{"compound": "tetragonal Ti3Cu2", "space_group": "I4/mmm, tetragonal", "system": "under 8 GPa", "method": "BLYP", "density of states within about 0.2 eV of the Fermi level [states/eV per atom]": 1.056}
{"compound": "tetragonal OsO2", "space_group": "P42/mnm, tetragonal", "method": "DFT-HSE06", "density of states within about 0.2 eV of the Fermi level [states/eV per atom]": 0.183}
{"compound": "tetragonal CaCuPtSi2", "space_group": "I-4m2, tetragonal", "system": "under biaxial strain of +2.4% in the (001) plane, other dimensions fixed", "method": "DFT-r2SCAN", "density of states within about 0.2 eV of the Fermi level [states/eV per atom]": 0.420, "energy relative to the unstrained cell [meV/atom]": 14.00, "mean in-plane stress, positive in tension [GPa]": 5.303}
{"compound": "orthorhombic WTiSi", "space_group": "Pmmn, orthorhombic", "method": "DFT-PBEsol", "density of states within about 0.2 eV of the Fermi level [states/eV per atom]": 0.542, "Drude plasma energy (mean over directions) [eV]": 3.305, "resistivity times mean free path, ρλ (mean over directions) [10⁻¹⁶ Ω m²]": 16.29}